DFT results

Within DFT-r2SCAN, a Rh-on-Si substitution in β-silicon nitride (space group P6_3/m) (ground-state configuration in each charge state) (remark: not checked against measurements) is found to have a relaxation volume (charge state -1, electron reservoir at the VBM) of 9.1 Å³ and a relaxation volume in charge state -1 with the Fermi level at the conduction band minimum of 6.8 Å³.
A defect pair of a C-on-O substitution and an O vacancy in ferroelectric orthorhombic hafnium oxide (at the global minimum of its migration energy profile) was studied in DFT-PBEsol (remark: a rival form or path lies close; not checked against measurements), where its Ω_rel at q = 0 equals 4.1 Å³.
Within DFT-PBEsol, interstitial Ag in hexagonal La2O3 (space group P-3m1) (in the lowest form on its migration path) (remark: not checked against measurements) is found to have a relaxation volume (charge state +1, electron reservoir at the VBM) of 11.6 Å³ and a relaxation volume in charge state +1 with the Fermi level at the conduction band minimum of 11.9 Å³.
A C-on-Si substitution in alpha-quartz silica (ground-state configuration in each charge state) was studied in DFT-HSE06 (remark: not checked against measurements), where its relaxation volume (charge state +1, electron reservoir at the VBM) equals -16.4 Å³ and its relaxation volume in charge state +1 with the Fermi level at the conduction band minimum equals 0.5 Å³.
A defect pair of substitutional As and substitutional P in diamond-cubic germanium (space group Fd-3m) (ground-state configuration in each charge state) was studied in DFT-r2SCAN (remark: the pair may not be bound), where its relaxation volume (charge state +2, electron reservoir at the VBM) equals 1.7 Å³, its relaxation volume in charge state +2 with the Fermi level at the conduction band minimum equals 16.6 Å³, its formation energy shift per percent of tensile biaxial (001) strain, q = +2, at EF = EV equals -10 meV/% and its strain sensitivity of the charged-state formation energy at the VBM, q = +2, uniaxial tensile stress along [110], signed per unit tensile strain equals -5 meV/%.
Within DFT-HSE06, a defect pair of a F-on-O substitution and a Ga vacancy in beta-gallium oxide (ground-state configuration in each charge state) (remark: not checked against measurements) is found to have a relaxation volume (charge state -1, electron reservoir at the VBM) of -3.1 Å³ and a relaxation volume in charge state -1 with the Fermi level at the conduction band minimum of -10.5 Å³.
Off-center C_Mo in pentamolybdenum trisilicide (space group I4/mcm) (4b sublattice of Mo) was studied in DFT-r2SCAN, where its defect relaxation volume (192-site supercell) equals -6.5 Å³, its nearest defect atom–Si distance equals 1.97 Å, its off-centre displacement of the C defect atom from its site equals 1.11 Å and its Bader charge on the C point-defect atom equals -1.60 e.
A Ga-on-Al substitution in B2 nickel monoaluminide was studied in DFT-PBEsol (remark: not checked against measurements), where its V_rel equals 0.2 Å³, its slope of the defect formation energy versus biaxial strain in the (001) plane (tensile positive) equals -2 meV/% and its dE_f/dε (uniaxial stress ∥ [100], tensile ε > 0) equals 0 meV/%.
Within DFT-r2SCAN, substitutional Pd in aluminum (space group Fm-3m) is found to have a defect relaxation volume (216-site supercell) of -3.8 Å³ and a nearest defect atom–Al distance of 2.80 Å.
Within DFT-HSE06, Si on Zr's site next to interstitial H in monoclinic ZrO2 (space group P21/c) (in its lowest form at each charge) (remark: not checked against measurements) is found to have a relaxation volume (charge state +1, electron reservoir at the VBM) of 4.9 Å³, a relaxation volume in charge state +1 with the Fermi level at the conduction band minimum of 4.3 Å³, a formation energy shift per percent of tensile biaxial (001) strain, q = +1, at EF = EV of 95 meV/% and a strain sensitivity of the charged-state formation energy at the VBM, q = +1, uniaxial tensile stress along [100], signed per unit tensile strain of 68 meV/%.
A Se-on-C substitution in 4H-silicon carbide (space group P6_3mc) (ground-state configuration in each charge state) was studied in DFT-r2SCAN (remark: not checked against measurements), where its relaxation volume (charge state +2, electron reservoir at the VBM) equals 13.5 Å³, its relaxation volume in charge state +2 with the Fermi level at the conduction band minimum equals 14.2 Å³, its formation energy shift per percent of tensile biaxial (001) strain, q = +2, at EF = EV equals -423 meV/% and its strain sensitivity of the charged-state formation energy at the VBM, q = +2, uniaxial tensile stress along [100], signed per unit tensile strain equals -169 meV/%.
Interstitial Si in wurtzite AlN (space group P63mc) (in the lowest form on its migration path) was studied in DFT-HSE06 (remark: a rival form or path lies close; not checked against measurements), where its Ω_rel at q = 0 equals 22.1 Å³.
Within DFT-r2SCAN, interstitial O in MgO (space group Fm-3m) (in its lowest form at each charge) (remark: not checked against measurements) is found to have a relaxation volume (charge state +1, electron reservoir at the VBM) of 13.6 Å³ and a relaxation volume in charge state +1 with the Fermi level at the conduction band minimum of 23.4 Å³.
Pt vacancy in Pt2Si (space group I4/mmm) was studied in DFT-r2SCAN, where its defect relaxation volume (216-site supercell) equals -6.0 Å³ and its vacancy-to-nearest-Si distance equals 2.37 Å.
S interstitial migration in scandium trialuminide (space group Pm-3m) (highest-energy TS for 3D migration, S coordination: 3 Al + 2 Sc) was studied in DFT-r2SCAN (remark: rough, from a coarse k-mesh), where its V_rel equals 30.8 Å³.
O trapped at a vacancy of Si in TiSi2 (space group Fddd) (O next to 1 Si and 2 Ti) was studied in DFT-r2SCAN (remark: rough, from a coarse k-mesh), where its V_rel equals 3.1 Å³.
S interstitial migration in molybdenum (space group Im-3m) (highest saddle point along the three-dimensional migration path, S with 6 Mo in its first coordination shell) was studied in DFT-r2SCAN (remark: rough, from a coarse k-mesh), where its V_rel equals 18.7 Å³.
The F interstitial in CaF2-type nickel disilicide (at the global minimum of its migration energy profile) was studied in DFT-PBEsol (remark: not checked against measurements), where its V_rel equals 5.3 Å³.
A Ti-on-Ge substitution in tetragonal germanium dioxide (ground-state configuration in each charge state) was studied in DFT-r2SCAN (remark: not checked against measurements), where its Ω_rel at q = 0 equals 3.5 Å³, its slope of the defect formation energy versus biaxial strain in the (001) plane (tensile positive) for charge state 0 equals -58 meV/% and its strain derivative of the defect formation energy under uniaxial tension along [100], charge state 0 equals -15 meV/%.
Ag on Au's site next to a vacancy of Au in Au (space group Fm-3m) (in the lowest form on its migration path) was studied in DFT-PBEsol (remark: a rival form or path lies close; this method missed its lab check), where its V_rel equals -7.2 Å³.
A defect pair of substitutional B and the Cr interstitial in diamond cubic silicon (space group Fd-3m) (ground-state configuration in each charge state) was studied in DFT-HSE06, where its Ω_rel at q = 0 equals -8.5 Å³, its slope of the defect formation energy versus biaxial strain in the (001) plane (tensile positive) for charge state 0 equals 65 meV/%, its strain sensitivity of the defect formation energy under [110] uniaxial tensile stress, signed minimum over orientations (q = 0) equals 21 meV/% and its strain derivative of the defect formation energy for uniaxial stress along [110] (tensile strain positive), charge state 0, maximum over defect orientations equals 40 meV/%.
Within HSEsol, a Li-on-Al substitution in alpha-alumina (ground-state configuration in each charge state) (remark: not checked against measurements) is found to have a relaxation volume (charge state -1, electron reservoir at the VBM) of 3.6 Å³ and a relaxation volume in charge state -1 with the Fermi level at the conduction band minimum of -4.3 Å³.
Within DFT-HSE06, a defect pair of a Ga vacancy and the H interstitial in wurtzite gallium nitride (ground-state configuration in each charge state) (remark: not checked against measurements) is found to have a relaxation volume (charge state -1, electron reservoir at the VBM) of 2.4 Å³, a relaxation volume in charge state -1 with the Fermi level at the conduction band minimum of -3.7 Å³, a formation energy shift per percent of tensile biaxial (001) strain, q = -1, at EF = EV of -10 meV/%, a rate of change of the formation energy with uniaxial-stress tensile strain along [100], q = -1, Fermi energy at the valence band edge, lowest value over orientations of -6 meV/% and a formation energy change per unit tensile strain under [100] uniaxial stress, highest value over orientations, q = -1, EF at the valence band maximum of 2 meV/%.
Within DFT-r2SCAN, the C interstitial in titanium monosilicide (space group Pnma) (remark: another form has nearly the same energy) is found to have a defect relaxation volume (192-site supercell) of 5.4 Å³, a nearest defect atom–Si distance of 1.92 Å and a Bader charge on the C point-defect atom of -2.35 e.